Simulation summary

1. elemental silicon-I, scandium interstitial (Sc$_\text{i}$), charge +2, spin 1/2, about C3v symmetry, nucleus: Si with 4 Si at 2.35 to 2.47 Å and 1 Sc at 2.77 Å, 2.77 Å from the atom with the most spin, mean of 3 alike: PBEsol on HSE06 geometries (remark: the isotropic part lacks core polarization) ²⁹Si isotropic hf coupling (A$_{xx}$ + A$_{yy}$ + A$_{zz}$)/3 3.77 MHz, b(²⁹Si) (A∥ = a + 2b) -0.97 MHz